Q: What does r²SCAN give for Fe4PrB4 in P4_2/n, tetragonal?
A: The spin-phonon shift at Γ is 114 cm⁻¹ and the lowest optical vibration at Γ in either order is 46 cm⁻¹.